{"compound": "the gas-phase dissociative electron attachment e⁻ + TiCp2Me → TiCpMe + Cp⁻", "method": "B2GP-PLYP-D3(BJ)//ωB97X-D3(BJ)", "remark": "not checked against measurements", "thermodynamic threshold energy at 0 K [eV]": 2.28}
{"compound": "gaseous C2H4", "system": "name: ethylene", "method": "ωB97M-V//ωB97X-D3(BJ)", "vertical ionisation energy (VIE) [eV]": 10.53, "adiabatic ionization potential [eV]": 10.23}
{"compound": "gas-phase dissociative ionization e⁻ + InMeF(dmp) → InMe(dmp) + F⁺ + 2 e⁻", "system": "dmp: 3-dimethylaminopropyl", "method": "B2GP-PLYP-D3(BJ)//ωB97X-D3(BJ)", "remark": "not checked against measurements", "thermodynamic threshold energy at 0 K [eV]": 22.82}
{"compound": "the gas-phase reaction Hf(CH3)2Cp2 + cyclo[OSiH2OSiH2OSiH2] → Hf(OSiH2OSiH2OSiH2CH3)(CH3)Cp2", "system": "second reactant: a molecular model of a siloxane ring of three Si; surface modeled: silica", "method": "ωB97M-V//ωB97X-D3(BJ)", "remark": "not checked against measurements", "heat of reaction ΔH at 298 K [kJ mol⁻¹]": -109.2, "reaction Gibbs energy Δ_rG at 100 °C and 1 bar [kJ mol⁻¹]": -46.5, "reaction Gibbs energy Δ_rG at 200 °C and 1 bar [kJ mol⁻¹]": -28.0, "reaction Gibbs energy Δ_rG at 300 °C and 1 bar [kJ mol⁻¹]": -9.5, "reaction Gibbs energy Δ_rG at 400 °C and 1 bar [kJ mol⁻¹]": 9.2}